Computed values

Within r²SCAN, Mo3PtGaN in P213 is found to have an abs(C_Q) for Ga of 5.05 MHz, a highest-frequency Ga NQR line of 2.52 MHz and a principal component of the electric field gradient at the nitrogen site of -0.04 ×10²¹ V/m².
Within r²SCAN, CaTi₂N₃ in Immm is found to have an abs(C_Q) for Ti of 14.7 MHz and a highest-frequency Ti NQR line of 3.13 MHz.
Within r²SCAN, SrBiNbO₆ in P3̄1c is found to have an abs(C_Q) for Bi of 71.1 MHz, a highest-frequency Bi NQR line of 11.8 MHz, a principal component of the electric field gradient at the niobium site of 2.57 ×10²¹ V/m², an asymmetry parameter of the electric field gradient at Nb of 0.00, an abs(C_Q) for Nb of 19.9 MHz and a highest-frequency Nb NQR line of 3.32 MHz.
ZnNiPdO₄ in Imma was studied in r²SCAN+U, where its abs(C_Q) for Ni equals 22.5 MHz and its highest-frequency Ni NQR line equals 11.3 MHz.
Within r²SCAN, La₂Rh₄CuP₃ in P4̄m2 is found to have an abs(C_Q) for Cu of 3.69 MHz and a highest-frequency Cu NQR line of 1.84 MHz.
Within r²SCAN+rVV10, Ba₂SrCaSb₂O in Immm is found to have an abs(C_Q) for O of 1.55 MHz and a highest-frequency O NQR line of 0.459 MHz.
Within r²SCAN, TiNi₂Zn in P4/mmm is found to have an abs(C_Q) for Ni of 4.58 MHz, a highest-frequency Ni NQR line of 2.29 MHz, a principal component of the electric field gradient at the zinc site of -2.55 ×10²¹ V/m², an asymmetry parameter of the electric field gradient at Zn of 0.00, an abs(C_Q) for Zn of 7.53 MHz and a highest-frequency Zn NQR line of 2.26 MHz.
Within r²SCAN+rVV10, CsPbCuS2 in P2/c is found to have an abs(C_Q) for S of 6.78 MHz and a highest-frequency S NQR line of 3.47 MHz.
Within r²SCAN, Rb₂La₂IrO₇ in R3̄c is found to have an abs(C_Q) for La of 48.9 MHz and a highest-frequency La NQR line of 10.5 MHz.
Within r²SCAN, BaCu₂(AsO₄)₂ in P2₁/c is found to have an abs(C_Q) for Cu of 76.4 MHz, a highest-frequency Cu NQR line of 43.3 MHz, a principal component of the electric field gradient at the arsenic site of 2.34 ×10²¹ V/m², an asymmetry parameter of the electric field gradient at As of 0.38, an abs(C_Q) for As of 17.6 MHz and a highest-frequency As NQR line of 9.03 MHz.
Within r²SCAN+U, double perovskite Sr₂ErMoO₆ is found to have an abs(C_Q) for Mo of 5.13 MHz and a highest-frequency Mo NQR line of 1.52 MHz.
Within r²SCAN+U+rVV10, KCaTiCl6 in C2/c is found to have an abs(C_Q) for Ca of 1.00 MHz, a highest-frequency Ca NQR line of 0.214 MHz, a principal component of the electric field gradient at the titanium site of 8.84 ×10²¹ V/m², an asymmetry parameter of the electric field gradient at Ti of 0.06, an abs(C_Q) for Ti of 52.8 MHz and a highest-frequency Ti NQR line of 11.3 MHz.